Simulation summary

## bare Si(100) in the p(2×2) buckled-dimer reconstruction, Cl atom (bonded to Ta; Cl-Ta 2.25 Å; one of 2 alike) of intact adsorbed TaCl5, areal coverage of 0.85 per square nanometer
r²SCAN ΔSCF on r²SCAN+rVV10 geometries results
remark: not checked against measurements; partly dissociated, with a bond stretched by over 18%; at best metastable, as a reacted form is lower
initial-state part of the Cl 2p3/2 shift (relative to Cl bonded to Ta in gaseous TaCl5, 2.27 Å from its heavy neighbour): 0.54 eV

## dried a-SiO2 with strained, exposed Si atoms and 1.4 free OH groups per nm², Cl atom (in ClF; bonded to F, and to O of the surface) of reacted ClF3 (split into ClFO (with O from the slab, with no bond to the surface) and 2 × F (on Si)), areal coverage of 0.69 per square nanometer
r²SCAN ΔSCF on r²SCAN+rVV10 geometries results
remark: not checked against measurements; one small patch, and a learned potential made the glass; the surface is metastable, as it has a lower form; other products may be lower
initial-state component of the Cl 2p3/2 binding energy shift with respect to Cl coordinated by 3 F atoms in gaseous ClF3: -0.79 eV

## bare Rh(111) slab, Cl atom (bonded to Nb) of intact adsorbed NbCl5, areal coverage of 1.01 per square nanometer
r²SCAN ΔSCF on r²SCAN+rVV10 geometries results
remark: not checked against measurements; at best metastable, as a reacted form is lower
initial-state part of the Cl 2p3/2 shift (relative to Cl bonded to Nb in gaseous NbCl5, 2.27 Å from its heavy neighbour, after adding the adsorbate-free surface's work function): -1.53 eV

## pristine RuAl(110), Cl atom (bonded to Mo) of intact adsorbed MoCl5, areal coverage of 1.00 per square nanometer
r²SCAN ΔSCF on r²SCAN+rVV10 geometries results
remark: not checked against measurements; at best metastable, as a reacted form is lower
ΔBE_initial(Cl 2p3/2) vs. Cl bonded to H in HCl(g), with Φ of the adsorbate-free surface added: -1.66 eV

## hydrogen-passivated Si0.5Ge0.5(100)-2×1 surface (one H on each dimer atom), Cl atom (in ClOS; bonded to S) of reacted SOCl2 (split into ClOS (on Si) and Cl (on Ge)), areal coverage of 0.82 per square nanometer
r²SCAN ΔSCF on r²SCAN+rVV10 geometries results
remark: not checked against measurements; one random arrangement of the alloy; other products may be lower
Cl 2p3/2 BE shift, initial-state part (reference: Cl bonded to S in gas-phase SOCl2): -0.57 eV

## bare hexagonal La2O3(0001), Cl atom (bonded to 3 La of the surface) of the adsorbed product of the step HfCl4 → HfCl3* + Cl*, coverage 0.83 per nm²
r²SCAN ΔSCF on r²SCAN+rVV10 geometries results
remark: not checked against measurements; the product may have lower forms
Cl 2p3/2 BE shift, initial-state part (reference: Cl bonded to Hf in gas-phase HfCl4): -2.44 eV

## bare Mo(110), Cl atom (in AlCl; bonded to Al) of reacted AlCl3 (split into AlCl (on Mo) and 2 × Cl (on Mo)), coverage 0.89 per nm²
r²SCAN ΔSCF on r²SCAN+rVV10 geometries results
remark: not checked against measurements; other products may be lower
ΔBE_initial(Cl 2p3/2) vs. Cl bonded to Al in AlCl3(g), with Φ of the adsorbate-free surface added: -0.82 eV